| crystal | space group | system | method | remark | result |
|---|---|---|---|---|---|
| clean Cu(110) surface | - | surface Cu atom (bonded to 7 Cu, and to C of the adsorbate; 0.1 Å above the adsorbate-free surface's top heavy atom; one of 2 alike) beside the adsorbed product of the step ZnEt2 → ZnEt* + Et*, coverage 0.93 × 10¹⁴ cm⁻² | r²SCAN on r²SCAN+rVV10 geometries | the product may have lower forms | Q_Bader of Cu (ground state) 0.17 e; Bader charge of Cu with the core hole (hole charge included) 0.65 e; max–min spread in initial-state Cu 2p3/2 chemical shifts among like atoms 0.09 eV |
| TiN | Fm-3m | cleavage through a sheet of Cu on Ti sites in the (100) plane, 2.79 Cu per nm² or 1 per 4 primitive cells of the plane, neutral cell, cut between atomic planes 2.12 Å apart, with Ti and N outermost on both sides, with Cu in the crystal before cleaving | r2SCAN | - | net Bader charge of copper 0.78 e; nearest Cu–N separation 2.167 Å; out-of-plane expansion at the sheet 0.03 Å |
| cubic AuCu3 | Pm-3m | Cu₃Au-type structure | r2SCAN | - | q_Bader(Cu), site coordinated by 4 Au + 8 Cu 0.19 e; Bader charge of Au on the site beside 12 Cu -0.56 e |
| clean Cu2O(111) | - | surface Cu atom (bonded to O, and to F of the adsorbate; 0.7 Å below the adsorbate-free surface's top heavy atom) beside reacted HF (split into F (on Cu) and H (on O)), coverage 0.81 × 10¹⁴ cm⁻² | r²SCAN on r²SCAN+rVV10 geometries | another termination may be more stable; the surface is metastable, as it has a lower form; includes a rearrangement of the slab; other products may be lower | Q_Bader of Cu (ground state) 0.59 e; Bader charge of Cu with the core hole (hole charge included) 1.15 e |
| cubic HfN | Fm-3m | Cu replacing Hf at the metal-centered coherent twin boundary (cations on the twin plane), (111), | r2SCAN | - | copper Bader net charge at the nearest site to the fault plane 0.48 e; nearest-neighbour distance of Cu at the site closest to the fault plane 2.242 Å; Bader charge of Cu far from the fault 0.63 e; Cu nearest-neighbour distance far from the fault plane 2.111 Å; relaxation volume far from the fault -0.7 Å3 |
| TaN | P-62m | Cu on N's site | r2SCAN | - | net Bader charge of copper -1.13 e; magnetic moment on the Cu atom 0 μB; V_rel 11.0 Å3; nearest Cu–Ta separation 2.23 Å; nearest Cu–N separation 2.85 Å |